Simulation summary

At the PBE level, a neutral missing P atom (v(P)) in ZB indium phosphide (supercell of 32 atoms, under indium-rich conditions) shows a formation enthalpy of 2.18 eV.
At the optB88-vdW level, a neutral missing La atom (v(La)) in lanthanum gallate (LaGaO3) (space group Imma) (30-atom supercell, elemental reference states) (remark: doubtful: it includes the strain energy of another functional's geometry) shows a formation enthalpy of 13.02 eV.